First-principles data

According to PBEsol+D3(BJ)-ATM, U2N2Te in I4/mmm has a density of states N(E) averaged over approximately E_F ± 0.2 eV of 1.455 states/eV per atom, a spin polarization P close to the Fermi level of 95.38 % and a maximum site-projected spin moment of 1.432 μB. At the HSE level, a LaRuSn3(100) slab in I4mm (4.7 Å film) (remark: doubtful) shows a density of states N(E) averaged over approximately E_F ± 0.2 eV of 0.346 states/eV per atom.